With dielectric-dependent r²SCAN hybrid on r²SCAN geometries, we obtain for Si_i at the 90° C-core Shockley partial in the basal plane of carborundum (P6$_3$mc, No. 186) (4H polytype, Burgers vector 1/3⟨1-100⟩, line along ⟨11-20⟩, glide plane (0001), core structure: glide set, with the single-period reconstruction, one defect per 12.3 Å of line) (remark: the same calculation in r2SCAN missed its lab check in Si; may include the metastable core's own relaxation) a binding energy to the dislocation (positive if they attract, Fermi level at mid-gap, charge 0 at the core and +2 in the bulk) of 6.58 eV.